First-principles data

At the r²SCAN level, YTa3O9 (P21/m) shows a K0 of 149 GPa.